We ran DFT-PBEsol on Ru2WGa in Fm-3m, #225 and found that its density is 13.48 g/cc, its ΔE vs. competing phases is 92 meV per atom and its total density of states (TDOS) at E_F is 1.30 per eV per atom. When Li2FeP4O12 in Pnna, #52 is calculated with DFT-HSE06, the calculated bandgap energy is 4.47 eV. We ran DFT-r2SCAN on V5NiIn2 in I4/mcm, #140 and found that its highest magnetic moment on any atom is 1.53 Bohr magnetons, its saturation magnetic polarisation J_s is 0.00 T, its abs((N_↑ − N_↓)/(N_↑ + N_↓)) at E_F is 0.00 % and its energy gain of the FM state over the most stable alternative spin configuration is -73 meV per magnetic atom. When Cr2SeS in P-6m2 is calculated with DFT-r2SCAN, the volume per atom is 17.3 Å^3/atom. We ran r²SCAN+U on Cu9Mg8Fe3Sb4O27 in P-62m, #189 and found that its energy lowering from the most stable collinear to a non-collinear spin structure is 22.4 meV per magnetic atom, its energy gain of noncollinear order at fixed geometry is 25.6 meV per magnetic atom, its stabilisation energy of non-coplanar magnetic order with respect to the lowest-energy planar or collinear order is 0.0 meV per magnetic atom, its energy gain of the lowest magnetic state found (collinear or noncollinear) over the trial's own order is 22.4 meV per magnetic atom, its angle between moments on the nearest non-collinearly aligned neighbours is 120 degrees and its net magnetisation per magnetic atom with non-collinear spins allowed is 0.00 Bohr magnetons. When NaAgAl2S4 in Pc, #7 is calculated with r²SCANh, the calculated bandgap energy is 3.67 eV. When Fe2Co4NiBe in P4/mmm is calculated with DFT-r2SCAN, the volume per atom is 10.6 Å^3/atom. When CuFe2GeC2O4F12 in P-1, #2 is calculated with r²SCAN+rVV10, the modulus of elasticity in shear is 14 GPa and the Young modulus is 34 GPa. We ran DFT-PBEsol on MoMnC in Fdd2, #43 and found that its volume per atom is 10.9 Å^3/atom. We ran r²SCAN+rVV10 on Zn3Sb2P4 in P2_1/c, #14 (no spin) and found that its density is 4.57 g/cc and its atomisation energy per atom is 2.93 eV atom⁻¹. When PbCrO4 in Pnma is calculated with r²SCAN+rVV10, the magnetization M is 0.00 μ_B/atom. When Ni2FeRuO6 in R3, #146 is calculated with r²SCAN+U, the magnetization M is 0.40 μ_B/atom. When Ta3Te in C2/m (no spin) is calculated with DFT-r2SCAN, the formation energy per atom is -0.14 eV atom⁻¹. When V2MoO7 in P2_1/c, #14 is calculated with r²SCAN+U+rVV10, the density is 4.86 g/cc and the ΔE vs. competing phases is 35 meV per atom. When VCr2AlC2 in P6_3/mmc, #194 is calculated with DFT-r2SCAN, the magnetization M is 0.58 μ_B/atom. We ran r²SCAN+DMFT at 600 K with a fixed double counting on Mn3PdP4 in P2_1/m, #11 (double counting: fixed, bands: r2scan, kelvin: 600) and found that its share of the density of states projected onto magnetic ions at the poorer gap edge in dynamical mean-field theory (0 if there is no gap or a wide band sets it) is 0.00 %. When Mn2Sc2Se5 in C2/m, #12 is calculated with r²SCAN+rVV10, the formation energy per atom is -1.50 eV atom⁻¹. When CuSiO in C2 is calculated with DFT-r2SCAN, the formation energy per atom is -1.45 eV atom⁻¹. We ran r²SCAN+D4 on the 1T-vanadium disulfide(0001) surface and found that its workfunction is 5.74 eV. We ran r²SCAN+rVV10 on YCr2As3 in I4/mmm and found that its formation energy per atom is -0.44 eV atom⁻¹. When AlRuO4 in I4_1md, #109 is calculated with DFT-r2SCAN, the modulus of elasticity in shear is 111 GPa and the Young modulus is 288 GPa. When Y2NbS5 in P1, #1 is calculated with r²SCAN+rVV10, the volume per atom is 19.8 Å^3/atom. We ran r²SCAN+rVV10 on CdZnSn2Sb4 in I-4m2, #119 and found that its volume per atom is 26.4 Å^3/atom. When Y2MnCo2Si5 in C2/c, #15 is calculated with DFT-r2SCAN, the spin-spiral energy gain over the lowest collinear state is 0.0 meV per magnetic atom, the turn angle per unit length of the magnetic spiral is 0 ° per nm and the canting angle from collinear alignment of the spin spiral's closest spins that rotate relative to each other is 0.00 degrees.